DFT results

Formula  Symmetry  System  Theory  Remark  net μ_spin per cell [Bohr magnetons]  Largest atomic spin magnetic moment [Bohr magnetons]
GeSi₂N₄  Imma  carbon incorporated on the nitrogen sublattice (next to 1 Ge and 3 Si), substitution level 1/16  GGA-PBEsol  doubtful  0.457  0.073
monoclinic HfO₂  P2₁/c  scandium incorporated on the hafnium sublattice, substitution level 1/8  GGA-PBE  doubtful  0.186  0.037